| Crystal | Space group | Case | Functional | Remark | Defect formation energy [eV] |
|---|---|---|---|---|---|
| Mg2Pb3S3Se2 | Cm | neutral Pb vacancy (site 1 of 3), 30-atom cell, from the pure elements | DFT (PBEsol) | - | 2.12 |
| In2Al4N3P3 | P1 | neutral In-on-Al antisite (site 1 of 4), 24-atom cell, from the pure elements | MS-B86bl | doubtful: it includes the strain energy of another functional's geometry | 2.45 |
| CrMn2Ga | Fm-3m | neutral Mn-on-Cr antisite, 32-atom cell, from the pure elements | DFT (PBEsol) | doubtful: the run may have ended in a false, metastable or unconverged electronic or spin state | 0.08 |
| LaTaN2O | Pmc21 | neutral O interstitial, 40-atom cell, from the pure elements | HSE06 hybrid DFT | doubtful: it includes the strain energy of another functional's geometry | -0.21 |
| B2 YbIn | - | neutral xenon interstitial (Xe_{i}), 32 atoms per supercell, pure elements as reference | r²SCAN+D4 | doubtful: it includes the strain energy of another functional's geometry | 6.59 |
| La3InO3 | C2/m | neutral In vacancy, 28-atom cell, from the pure elements | SevenNet-0 (machine-learned potential) | - | 0.98 |
| tetragonal antiperovskite Li2HOCl | - | neutral missing hydrogen atom (VH), 40 atoms per supercell, pure elements as reference | r²SCAN+D3(BJ) | - | 2.82 |
| ScPtZn | Cmcm | neutral boron interstitial (B_{i}), 36 atoms per supercell, pure elements as reference | HSE06 hybrid DFT | doubtful: it includes the strain energy of another functional's geometry | 1.83 |
| Hg4ZnSeTe4 | I-4 | neutral missing tellurium atom (VTe), 30 atoms per supercell, pure elements as reference | DFT (PBEsol) | - | 1.59 |
| BaAg10Zn2 | P-1 | neutral H interstitial, 26-atom cell, from the pure elements | DFT (PBEsol) | - | 0.07 |
| TaPd5Al | P4/mmm | neutral helium interstitial (He_{i}), 28 atoms per supercell, pure elements as reference | PET-OMat-S (machine-learned potential) | - | 1.24 |
| MoCo3Si5 | I-4m2 | neutral molybdenum antisite on the silicon site (MoSi) (site 3 of 3), 36 atoms per supercell, pure elements as reference | SevenNet-l3i5 (machine-learned potential) | - | 0.93 |
| Ra2FeTaO6 | Fm-3m | neutral missing iron atom (VFe), 40 atoms per supercell, pure elements as reference | r²SCAN+rVV10 | not the ground state | 8.22 |
| Zr2Ti3NbN6 | Pm | neutral zirconium antisite on the titanium site (ZrTi) (site 2 of 3), 24 atoms per supercell, pure elements as reference | DFT (PBEsol) | - | 0.16 |
| Hg2STe | I-42d | neutral fluorine interstitial (F_{i}), 32 atoms per supercell, pure elements as reference | r2SCAN meta-GGA | - | -1.37 |
| InAlSb2 | R3m | neutral In-on-Al antisite (site 1 of 2), 32-atom cell, from the pure elements | DFT-LDA | doubtful: it includes the strain energy of another functional's geometry | -0.03 |